DFT results

Calculations on O40Sn3Ti16W in P1 with r2SCAN yield a volume per atom of 11 Å^3/atom.

Calculations on olivine manganese(III) phosphate with r²SCAN+U yield a max. atomic moment of 3.31 μB, a saturation magnetization of 0.70 T and an energy of the lowest non-ferromagnetic order relative to the ferromagnetic state of 4 meV per magnetic atom.

With r2SCAN, we obtain for Ga3Mn2 (121) in P4/m a N adsorption energy (r2SCAN) of 0.17 eV.

With r2SCAN, we obtain for As2Cs2Zr in Ibam a bulk modulus of 20 GPa.

Calculations on hexagonal Na3Sb in P63/mmc with HSE06 yield a computed energy gap of 1.1 eV. In experiments on it, the band gap is 1.1 eV (α).

With the study of adsorption in BEEF-vdW (on RPBE's structures), we obtain for Cu2Ge2Th (103) in I4/mmm a BEEF-vdW ensemble spread in ΔE_ads(OH) of 0.25 eV, a standard deviation of the chlorine adsorption energy over the BEEF-vdW ensemble of 0.20 eV and a BEEF-vdW error estimate for the adsorption energy of Cl relative to that of OH of 0.07 eV.

Calculations on the (210) surface of Hg3CdTe4 in P-43m with r²SCAN+rVV10 yield a surface energy of 0.3 J/m².

Calculations on Sr3MgSn3 in C2/m with r2SCAN yield a bulk modulus of 37 GPa.

Calculations on B2FeRh3Ru2Ti2 (310) in Pbam with r2SCAN yield a surface energy of 2.5 J/m².

Calculations on AcNbO4 in I41/a with r²SCAN+rVV10 yield a modulus of elasticity in tension of 89 GPa.

Calculations on CuMg2GaS4 in I-42m with DD-r²SCANH with spin-orbit coupling yield a computed energy gap of 3.5 eV.

Calculations on Ga2O6Sr3 in I4/mmm with r²SCAN (on a learned potential's structures, which DFT didn't relax again where its forces were small, with any size correction from that potential's own relaxations) yield a diffusion barrier of oxygen vacancies along the easiest route of 0.23 eV.